DFT results

At the r²SCAN+rVV10 level, benzotriazole adsorbed on pristine (100) surface of TiN (lateral cell area: 1.16 nm²) shows a shortest distance from the molecule's N to the surface's Ti of 2.12 Å, an elongation of the molecule's most stretched N-N bond on adsorption of 10 % and a net Bader charge of the adsorbed molecule of -0.96 e.